First-principles data

[r²SCAN] orthorhombic Ti₃SiN(130) surface (space group Cmcm, #63): O adsorption energy (r2SCAN) = -2.988 eV
[r²SCAN] rhombohedral Fe₂Ir₃(0001) surface (space group R3̄m, #166), slab: large: O adsorption energy (r2SCAN) = 0.69 eV